Calculated properties

reactant complex of the gas-phase reaction Si(CH3)2(N(CH3)2)2 + B(OH)(OSiH3)2 → Si(CH3)2(N(CH3)2)(OB(OSiH3)2) + HN(CH3)2, singlet; second reactant: a molecular model of boron's hydroxyl; surface modeled: silica by ωB97X-D3(BJ) -> H–N distance (bond formed in the reaction) 1.76 Å, Mayer bond order of the H–N bond formed in the reaction 0.12
gas-phase reaction NH3 + Si(OH)3(Si(OH)3) → SiH(OH)3 + Si(OH)3(NH2), second reactant: a molecular model of an oxygen vacancy, which is an Si-Si bond; surface modeled: silica by ωB97X-D3(BJ) -> length of the reacting H–N bond in the first reactant 1.01 Å, H-N Mayer BO (reacting bond, reactant 1) 1.00, bond length r(Si–Si) for the reacting bond of reactant 2 2.32 Å, Mayer bond index of the reacting Si–Si bond of the second reactant 0.88, reaction-site Si charge in the second reactant from Hirshfeld population analysis 0.42 e
the transition state of the gas-phase reaction HN(CH3)2 + Si(OH)3(Si(OH)3) → SiH(OH)3 + Si(OH)3(N(CH3)2), singlet path, step 2 of 2; second reactant: a molecular model of an oxygen vacancy, which is an Si-Si bond; surface modeled: silica by ωB97X-D3(BJ) -> interatomic distance R(H-N) for the bond cleaved during the reaction 1.21 Å, H-N Mayer bond order (bond broken by the reaction) 0.43, length of the silicon–silicon bond that breaks during the reaction 3.51 Å, MBO(Si–Si), bond broken by the reaction 0.04, H–Si distance (bond formed in the reaction) 1.99 Å, Mayer bond order of the H–Si bond formed in the reaction 0.70
gas-phase reaction HN(CH3)2 + SiCl(OSiH3)3 → HCl + Si(OSiH3)3(N(CH3)2), second reactant: a molecular model of a chloride; surface modeled: silica by ωB97X-D3(BJ) -> length of the reacting H–N bond in the first reactant 1.01 Å, H-N Mayer BO (reacting bond, reactant 1) 0.98, Si–Cl interatomic distance for the bond undergoing reaction in the second reactant 2.06 Å, MBO of the reacting Si–Cl bond in reactant 2 1.12, reaction-site Si charge in the second reactant from Hirshfeld population analysis 0.57 e
transition state of the gas-phase silylation Mo(N(CH3)2)4 + SiH4 → Mo(N(CH3)2)3(SiH3) + HN(CH3)2, triplet path by ωB97X-D3(BJ) -> length of the forming H–N bond 1.41 Å, Mayer bond order (MBO) of the H–N bond being formed 0.24
pre-reactive complex for HN(CH₃)₂ + cyclo-(OSiH₂OSiH₂) → CH₃N(CH₃)SiH₂OSiH₂OH (gas phase), singlet; second reactant: a molecular model of a siloxane ring of two Si; surface modeled: silica by ωB97X-D3(BJ) -> interatomic distance R(H-N) for the bond cleaved during the reaction 1.02 Å, H-N Mayer bond order (bond broken by the reaction) 0.95, interatomic distance R(Si-O) for the bond cleaved during the reaction 1.71 Å, Si-O Mayer bond order (bond broken by the reaction) 0.97, H–O distance (bond formed in the reaction) 2.53 Å, Mayer bond order of the H–O bond formed in the reaction 0.00
reactant complex of the gas-phase reaction Hf(N(CH3)2)4 + SiH3NHSiH3 → Hf(N(SiH3)2)(N(CH3)2)3 + HN(CH3)2, singlet; second reactant: a molecular model of an imide bridge; surface modeled: silicon nitride by ωB97X-D3(BJ) -> H–N distance (bond formed in the reaction) 2.94 Å, Mayer bond order of the H–N bond formed in the reaction 0.00
saddle point of the gas-phase C₆H₅NH₂ + SiCl(OSiH₃)₃ → HCl + Si(OSiH₃)₃(NHC₆H₅) reaction, singlet path, step 1 of 2; second reactant: a molecular model of a chloride; surface modeled: silica by ωB97X-D3(BJ) -> interatomic distance R(H-N) for the bond cleaved during the reaction 1.02 Å, H-N Mayer bond order (bond broken by the reaction) 0.92, interatomic distance R(Si-Cl) for the bond cleaved during the reaction 2.28 Å, Si-Cl Mayer bond order (bond broken by the reaction) 0.76, H–Cl distance (bond formed in the reaction) 2.43 Å, Mayer bond order of the H–Cl bond formed in the reaction 0.03
gas-phase reaction HN(CH3)2 + Si(OCH3)(OSiH3)3 → Si(OH)(OSiH3)3 + N(CH3)3, second reactant: a molecular model of a methoxy group; surface modeled: silica by ωB97X-D3(BJ) -> length of the reacting H–N bond in the first reactant 1.01 Å, H-N Mayer BO (reacting bond, reactant 1) 0.98, C–O interatomic distance for the bond undergoing reaction in the second reactant 1.42 Å, MBO of the reacting C–O bond in reactant 2 0.87, Hirshfeld charge on C in the second reactant -0.02 e
reactant complex of the gas-phase reaction Si(CH3)2(N(CH3)2)2 + Si(OH)(OSiH3)3 → Si(CH3)2(N(CH3)2)(OSi(OSiH3)3) + HN(CH3)2, singlet; second reactant: a molecular model of a lone silanol; surface modeled: silica by ωB97X-D3(BJ) -> H–N distance (bond formed in the reaction) 1.71 Å, Mayer bond order of the H–N bond formed in the reaction 0.14
transition state of the gas-phase reaction Zr(N(CH3)2)4 + cyclo[NHSiH2NHSiH2] → Zr(cyclo[NSiH2NHSiH2])(N(CH3)2)3 + HN(CH3)2, singlet path; second reactant: a molecular model of a silazane ring of two Si; surface modeled: silicon nitride by ωB97X-D3(BJ) -> length of the forming H–N bond 1.39 Å, Mayer bond order (MBO) of the H–N bond being formed 0.35
pre-reactive complex of MoOCl₄ and NH₃ in their gas-phase addition to form Mo(NH₂)(OH)Cl₄, singlet by ωB97X-D3(BJ) -> interatomic distance R(H-N) for the bond cleaved during the reaction 1.02 Å, H-N Mayer bond order (bond broken by the reaction) 0.95, Mo–N distance (bond formed in the reaction) 2.28 Å, Mayer bond order of the Mo–N bond formed in the reaction 0.50, H–O distance (bond formed in the reaction) 2.62 Å, Mayer bond order of the H–O bond formed in the reaction 0.00
reactant complex of the gas-phase reaction Ru(dmbd)(CO)2 + SiH3NHSiH3 → RuH(N(SiH3)2)(dmbd)(CO)2, singlet; second reactant: a molecular model of an imide bridge; surface modeled: silicon nitride; dmbd: 2,3-dimethylbutadiene by ωB97X-D3(BJ) -> interatomic distance R(H-N) for the bond cleaved during the reaction 1.01 Å, H-N Mayer bond order (bond broken by the reaction) 0.91, Ru–H distance (bond formed in the reaction) 3.57 Å, Mayer bond order of the Ru–H bond formed in the reaction 0.00, Ru–N distance (bond formed in the reaction) 3.45 Å, Mayer bond order of the Ru–N bond formed in the reaction 0.00
the transition state of the gas-phase reaction Si(CH3)3(N(CH3)2) + cyclo[NHSiH2NHSiH2] → Si(CH3)3(cyclo[NSiH2NHSiH2]) + HN(CH3)2, singlet path; second reactant: a molecular model of a silazane ring of two Si; surface modeled: silicon nitride by ωB97X-D3(BJ) -> length of the forming H–N bond 1.08 Å, Mayer bond order (MBO) of the H–N bond being formed 0.74
the product complex of the gas-phase reaction Zr(N(CH3)2)4 + HOSiH2OSiH2OH → Zr(OSiH2OSiH2OH)(N(CH3)2)3 + HN(CH3)2, singlet; second reactant: a molecular model of a pair of neighbouring silanols; surface modeled: silica by ωB97X-D3(BJ) -> H–N distance (bond formed in the reaction) 1.02 Å, Mayer bond order of the H–N bond formed in the reaction 0.94
transition state of the gas-phase reaction Hf(N(CH3)2)3Cp + SiH3NHSiH3 → Hf(N(SiH3)2)(N(CH3)2)2Cp + HN(CH3)2, singlet path; second reactant: a molecular model of an imide bridge; surface modeled: silicon nitride by ωB97X-D3(BJ) -> length of the forming H–N bond 1.40 Å, Mayer bond order (MBO) of the H–N bond being formed 0.33
TS for the gas-phase reaction of C₆H₅NH₂ with cyclo[OSiH₂OSiH₂OSiH₂] to give C₆H₅NHSiH₂OSiH₂OSiH₂OH, singlet path; second reactant: a molecular model of a siloxane ring of three Si; surface modeled: silica by ωB97X-D3(BJ) -> H-N distance (breaking bond) 1.09 Å, Mayer bond order (MBO) of the H–N bond being broken 0.75, Si-O distance (breaking bond) 2.42 Å, Mayer bond order (MBO) of the Si–O bond being broken 0.25, length of the forming H–O bond 1.47 Å, Mayer bond order (MBO) of the H–O bond being formed 0.22
transition state for gas-phase addition of N₂H₄ to WOF₄ to form W(NH₂NH)(OH)F₄, singlet path by ωB97X-D3(BJ) -> H-N distance (breaking bond) 1.33 Å, Mayer bond order (MBO) of the H–N bond being broken 0.38, length of the forming W–N bond 2.17 Å, Mayer bond order (MBO) of the W–N bond being formed 1.21, length of the forming H–O bond 1.20 Å, Mayer bond order (MBO) of the H–O bond being formed 0.52
gas-phase reaction C6H5NH2 + Si(OCH3)(OSiH3)3 → CH3OH + Si(OSiH3)3(NHC6H5), second reactant: a molecular model of a methoxy group; surface modeled: silica by ωB97X-D3(BJ) -> length of the reacting H–N bond in the first reactant 1.01 Å, H-N Mayer BO (reacting bond, reactant 1) 0.98, Si–O interatomic distance for the bond undergoing reaction in the second reactant 1.62 Å, MBO of the reacting Si–O bond in reactant 2 1.24, reaction-site Si charge in the second reactant from Hirshfeld population analysis 0.6 e
the transition state of the gas-phase reaction Si(CH3)3(NHSi(CH3)3) + Si(OH)2(OSiH3)2 → Si(CH3)3(OSi(OH)(OSiH3)2) + Si(CH3)3(NH2), singlet path; second reactant: a molecular model of a geminal silanol; surface modeled: silica by ωB97X-D3(BJ) -> length of the forming H–N bond 1.04 Å, Mayer bond order (MBO) of the H–N bond being formed 0.82
gas-phase reaction H2O + Si(NH2)4 → NH3 + Si(OH)(NH2)3, second reactant: a molecular model of an amino group; surface modeled: silicon nitride by ωB97X-D3(BJ) -> r_H–N (new bond in product 1) 1.01 Å, MBO(H–N) for the new bond in the first product 1.00, distance between the newly bonded Si and O atoms in the second product 1.65 Å, Mayer bond order of the new Si-O bond in the second product 1.21, q_Hirshfeld(Si) in product 2 0.48 e
saddle point of the gas-phase C₆H₅NH₂ + Si(NH₂)(OSiH₃)₃ → NH₃ + Si(OSiH₃)₃(NHC₆H₅) reaction, singlet path; second reactant: a molecular model of an amino group on oxide; surface modeled: silicon oxynitride by ωB97X-D3(BJ) -> H-N distance (breaking bond) 1.22 Å, Mayer bond order (MBO) of the H–N bond being broken 0.49, Si-N distance (breaking bond) 1.90 Å, Mayer bond order (MBO) of the Si–N bond being broken 0.99, length of the forming H–N bond 1.38 Å, Mayer bond order (MBO) of the H–N bond being formed 0.39
intermediate of the gas-phase silylation Ir(Me-amd)(CO)2 + SiH4 → Ir(SiH3)(CO)2 + HMe-amd, singlet, whose only reacting bonds are the old Ir-N and the new Ir-Si; HMe-amd: N,N'-dimethylacetamidine, Me-amd: N,N'-dimethylacetamidinate by ωB97X-D3(BJ) -> H–N distance (bond formed in the reaction) 2.86 Å, Mayer bond order of the H–N bond formed in the reaction 0.00